First-principles data

4H-SiC in P63mc, Cl on C's site next to interstitial N, in its lowest form at each charge / HSE06 hybrid DFT (remark: its two charges lie on unlike sites or axes; not checked against measurements) / ε(0/-1) − E_VBM at +2% biaxial (001) strain: 2.394 eV
A-La2O3, (Y_La + Hf_La) complex, most stable configuration of each charge state / HSE06 hybrid DFT (remark: the supercell may bias an open shell's anisotropy; a charge isn't stable at this strain; not checked against measurements) / ε(0/-1) − E_VBM at +2% biaxial (001) strain: 4.673 eV
ordered Hf0.5Zr0.5O2 in Pc, (Sc_Hf + N_O) complex, ordered alloy, lowest-energy configuration for each charge state / HSE06 hybrid DFT (remark: the supercell may bias an open shell's anisotropy; its two charges lie on unlike sites or axes; a charge isn't stable at this strain; not checked against measurements) / ε(+1/0) − E_VBM at +2% biaxial (001) strain: 2.085 eV
α-Al2O3 in R-3c, C on Al's site next to Si on Al's site, in its lowest form at each charge / HSE06 hybrid DFT (remark: the supercell may bias an open shell's anisotropy; a charge isn't stable at this strain; not checked against measurements) / ε(+2/+1) − E_VBM at +2% biaxial (001) strain: 4.412 eV